{"compound": "clean C54-TiSi2(001)", "system": "surface Ti atom (bonded to 8 Si, and to N of the adsorbate; level with the adsorbate-free surface's top heavy atom) beside intact adsorbed pyridine, areal coverage of 0.64 per square nanometer", "method": "PBEsol ΔSCF on r2SCAN+rVV10 geometries", "remark": "its lab check passed, but had no case like this; the thin slab distorts; the surface is metastable, as it has a lower form", "titanium 2p3/2 core-electron binding energy shift (ΔCEBE) from the same level in the substrate [eV]": 0.55}
{"compound": "clean TiN(100) slab", "system": "surface Ti atom (bonded to 5 N, and to N of the adsorbate; 0.1 Å below the adsorbate-free surface's top heavy atom) beside intact adsorbed imidazole, areal coverage of 0.86 per square nanometer", "method": "r2SCAN ΔSCF on r2SCAN+rVV10 geometries", "remark": "its lab check passed, but had no case like this; the hole is probably overscreened in this small cell", "titanium 2p3/2 core-electron binding energy shift (ΔCEBE) from the same level in the substrate [eV]": 0.16, "relaxation contribution to the Ti 2p3/2 chemical shift with respect to the substrate peak [eV]": -0.09}